Computed values

Calculations on the step along [1-210] (that of faces tilted towards (10-10)) on the (10-11) surface of Co in P63/mmc (unreconstructed, terrace ending in a close pair of planes, one layer high, from the vicinal (20-21) surface with terraces 8.0 Å wide, second lowest-energy edge termination in PBEsol, whose least coordinated atom is Co with 6 neighbours) with PBEsol (remark: such dipoles came out smaller than the few measured ones) yield a step dipole per period along the edge (positive values lower the work function) of 0.213 D.